First-principles data

tetragonal Nb2MoRu in P4/mmm, #123 / r2SCAN / width of the photon-energy range with hyperbolic dispersion: 0.00 eV / interband ε_2 averaged over 800–2500 nm: 52
tetragonal Y3Ir2Au in P4/mmm, #123 / r2SCAN / bare plasma frequency ω_pl: 4.88 eV / rms Fermi velocity ⟨v_F²⟩^(1/2): 6.85 ×10⁵ m/s / ρλ: 15.1 ×10⁻¹⁶ Ω m² / ω_p,min: 4.71 eV / plasma frequency along the direction where it is highest: 5.19 eV / ρλ product along the best axis: 14.0 ×10⁻¹⁶ Ω m²
hexagonal Sc3CoGa3Sn2 in P-62m, #189 / r2SCAN / L*: 76 / a* coordinate in CIELAB color space: 0.00 / CIE b*: -3 / chroma C*: 3
triclinic lanthanum tantalum oxynitride (LaTaON2) in P1, #1 / r2SCAN / electron density-of-states effective mass: 0.53 mₑ / N_C (300 K): 9.7e+18 cm⁻³ / energy separation to the next conduction band: 0.10 eV / hole effective mass: 2.5 mₑ / valence-band density-of-states effective mass: 3.7 mₑ / effective density of states in the valence band at 300 K: 1.8e+20 cm⁻³
tetragonal RbCdClF2 in P4mm, #99 / r2SCAN / heat of formation: -2.36 eV atom⁻¹
triclinic C24H16Cu2FeI4N8 in P-1, #2 / r²SCAN+rVV10 / bulk-to-shear modulus ratio: 2.62 / longitudinal sound velocity v_L: 3.37 km s⁻¹ / transverse sound velocity: 1.69 km s⁻¹ / average sound speed v_avg: 1.90 km s⁻¹ / Debye temp.: 245 K / minimum lattice thermal conductivity κ_min: 0.71 W/m·K
vacancy-ordered double perovskite Rb2TiCl6 in Fm-3m / r²SCAN+rVV10 / EFG V_zz (Rb): 0.00 ×10²¹ V/m² / EFG V_zz (Ti): 0.00 ×10²¹ V/m² / EFG V_zz (Cl): 7.47 ×10²¹ V/m² / EFG asymmetry parameter η at the Cl site: 0.00 / magnitude of the Cl quadrupole coupling constant: 14.8 MHz / highest Cl NQR frequency: 7.38 MHz
monoclinic Sr3Au4Sn7 in C2/m, #12 / r2SCAN (remark: metallic, and in good metals electrons carry most of the heat) / bulk-to-shear modulus ratio: 2.78 / longitudinal sound velocity v_L: 3.21 km s⁻¹ / transverse sound velocity: 1.58 km s⁻¹ / average sound speed v_avg: 1.78 km s⁻¹ / Debye temp.: 179 K / minimum lattice thermal conductivity κ_min: 0.41 W/m·K